| Compound | Symmetry | Method | Result |
|---|---|---|---|
| Zn₂NpO₁₀P₂ | C2/m, No. 12 | r²SCAN+U | Zn 3d electron count per atom (filled states) 9.9; barycentre of the filled part of the Zn 3d band referenced to the valence band edge Ev -4.33 eV; Np 6d electron count per atom (filled states) 1.6; barycentre of the filled part of the Np 6d band referenced to the valence band edge Ev -4.01 eV; Np 5f electron count per atom (filled states) 3.6; barycentre of the filled part of the Np 5f band referenced to the valence band edge Ev -1.75 eV |
| Ga₃Pt₄Ca₂Sb | P-4m2, No. 115 | r²SCAN | N(EF) with SOC 0.48 per eV per atom |
| Ag2CO3 | P21/m | r²SCAN | Ag 4d electron count per atom (filled states) 9.8; barycentre of the filled part of the Ag 4d band referenced to the valence band edge Ev -2.96 eV; C 2p electron count per atom (filled states) 1.4; barycentre of the filled part of the C 2p band referenced to the valence band edge Ev -7.55 eV; O 2p electron count per atom (filled states) 4.8; barycentre of the filled part of the O 2p band referenced to the valence band edge Ev -4.88 eV |
| RbSbAs₂O₈ | R-3, No. 148 | r²SCAN | electron effective mass mn* (density of states) 0.63 m0; Nc at 300 K 1.2e+19 per cm³; gap to the next-higher conduction band 2.20 eV; hole effective mass mp* 4.2 m0; DOS effective mass m*_DOS (holes) 7.1 m0; Nv at 300 K 4.8e+20 per cm³ |